First-principles data

Ti7TaN8 [Fm-3m], dilute B solute by DFT (r2SCAN) → heat of solution of B on N's site -0.10 eV, heat of solution of B on N's site at saturation 1.28 eV, change of volume by one atom of B on N's site 3.1 Å³
ScHf5N6 [C2/m], dilute B impurity by DFT (r2SCAN) → heat of solution of B on N's site -1.35 eV, heat of solution of B on N's site at saturation 0.17 eV, change of volume by one atom of B on N's site 4.8 Å³